First-principles data

At the r2SCAN level, a neutral P vacancy (next to 1 Nb and 5 Ta) in Ta4NbWP6 [Imm2] (36-atom cell) shows a mean outward shift of the defect site's first shell of neighbours of 0.005 Å and a largest shift of a host atom of 0.051 Å.